Calculated properties

MnCo$_3$Se$_8$ (R$\bar{3}$) | r2SCAN | maximum on-site magnetic moment 4.25 μB | saturation magnetisation μ_0M_s 0.43 T | absolute value of the spin polarization at E$_F$ 100 % | energy advantage of parallel spin alignment over the best alternative arrangement 82 meV per magnetic atom
FeTiSb (P4/nmm) | HSE06 | theoretical bandgap energy 0.00 eV